Calculated properties

Ga2AlP3 [Cc], (010) surface, 5.8 Å film; LDA; electron affinity χ 5.14 eV
HfO₂ (hafnium(IV) oxide) [C2/m, monoclinic], (1 1 0) facet, thickness t = 8.9 Å; GGA-PBEsol; electron affinity χ 2.65 eV; vs experiment: HfO2 (phase not stated): electron affinity 2.7 eV
Cd1 Cl2 S1 Sn1 [Cmcm, orthorhombic], two-dimensional crystal, 1 monolayer; HSE06; electron affinity χ 2.76 eV
At1 F1 Pb1, two-dimensional crystal; HSE03; electron affinity χ 4.09 eV
Cd5 S2 Se1 Te2 [Cm, monoclinic], (0 1 0) facet, thickness t = 4.3 Å; HISS+SOC; electron affinity χ 3.27 eV
Fr2TeS2 [Cmc21], (110) surface, 12.8 Å film; HSE06; electron affinity χ 1.57 eV
Sr₂Nb₂O₇ (strontium pyroniobate) [C2/m, monoclinic], (1 1 0) facet, thickness t = 5.6 Å; HSE06; electron affinity χ 2.04 eV
inverse perovskite Ba₃SiO, (0 0 1) facet, thickness t = 7.4 Å; HISS; electron affinity χ 1.42 eV
NaCoF3 [Cmcm], (110) surface, 5.7 Å film; GGA-PBEsol; electron affinity χ 3.91 eV
Rb2PdF3Cl [Amm2], (110) surface, 7.1 Å film; HSE06; electron affinity χ 2.13 eV
BiInO3 [Pna21], (100) surface, 11.9 Å film; PBEsol+D3; electron affinity χ 3.67 eV
Ag2 Cd1 Ge1 S4 [I4̄2m, tetragonal], (1 0 0) facet, thickness t = 8.4 Å; HSE06; electron affinity χ 5.16 eV
ordered Cd₀.₂₅Hg₀.₇₅Te [R3m, rhombohedral], (112̄0) facet, thickness t = 4.6 Å; r2SCAN+D3(BJ)-ATM; electron affinity χ 3.58 eV
ordered Mg₀.₅Cd₀.₅O [Pmmn, orthorhombic], (0 1 0) facet, thickness t = 4.5 Å; GGA-PBEsol; electron affinity χ 3.72 eV
geikielite (magnesium titanium trioxide) [R3̄, rhombohedral], (101̄1) facet, thickness t = 16.7 Å; TASK; electron affinity χ 1.91 eV
Ge3 O4 [Pbam, orthorhombic], (0 1 0) facet, thickness t = 16.7 Å; LDA; electron affinity χ 4.14 eV
As3 In5 N1 Sb1 [R3m, rhombohedral], (112̄0) facet, thickness t = 6.3 Å; r2SCAN+SOC; electron affinity χ 4.36 eV
ordered In₀.₅Al₀.₅N [Pna2₁, orthorhombic], (0 1 0) facet, thickness t = 13.3 Å; AM05; electron affinity χ 3.91 eV
Bi1 Fe1 O6 Pb2 [C2/m, monoclinic], (0 1 0) facet, thickness t = 11.3 Å; HSE06 (remark: not the ground state); electron affinity χ 4.92 eV
K4 O4 Th1 [C2/m, monoclinic], (0 1 0) facet, thickness t = 5.6 Å; GGA-PBEsol; electron affinity χ 1.64 eV
F8 Hf1 Sn2, Pb dopant on a Sn site in a sheet, 1/8 substitution; GGA-PBEsol (remark: doubtful); electron affinity χ 1.78 eV
Pb1 Sn5 Te6 [C2/m, monoclinic], (0 1 0) facet, thickness t = 20.1 Å; HSE06; electron affinity χ 4.23 eV
GeSi6C [R3m], (11-20) surface, 3.7 Å film; BLYP; electron affinity χ 3.91 eV
Sr5CaO6 [C2/m], (010) surface, 10.8 Å film; HSE06; electron affinity χ 0.97 eV
Al₂O₃ (aluminum(III) oxide) [Cmc2₁, orthorhombic], (1 0 0) facet, thickness t = 14.6 Å; r²SCAN; electron affinity χ 6.43 eV; vs experiment: Al2O3 (phase not stated): electron affinity 1.35 eV
As₂Se₃ (diarsenic triselenide) [C2/m, monoclinic], two-dimensional crystal, number of layers: 2; PBEsol+D3; electron affinity χ 4.51 eV
Br3 Cl1 Pd1 Tl2 [Amm2, orthorhombic], (0 1 0) facet, thickness t = 15.2 Å; mBEEF; electron affinity χ 3.98 eV
In1 Sb1 Se3, neutral vacancy on the Se sublattice (next to 1 In and 2 Sb) in a sheet, 20-atom supercell; GGA-PBEsol; electron affinity χ 4.81 eV
ordered InAs₀.₄Sb₀.₆ [Cm, monoclinic], (0 1 0) facet, thickness t = 4.5 Å; HSE06; electron affinity χ 3.50 eV
SnO (tin(II) oxide) [P2₁2₁2₁, orthorhombic], (0 1 0) facet, thickness t = 8.2 Å; r2SCAN+D3(BJ)-ATM; electron affinity χ 3.57 eV; vs experiment: SnO (P4/nmm): electron affinity 3.8 eV (printed film about 4 nm thick, UPS)
Al1 Bi2 O6 Sc1 [P2₁/c, monoclinic], (0 1 0) facet, thickness t = 5.6 Å; HSE06; electron affinity χ 2.64 eV
Ba3 Ir1 O6 [C2/m, monoclinic], (0 1 0) facet, thickness t = 9.0 Å; r²SCAN (remark: not the ground state; doubtful: the cells may differ in a second way, such as a distortion that only some of them made, so their differences needn't come from the stated change); electron affinity χ 4.01 eV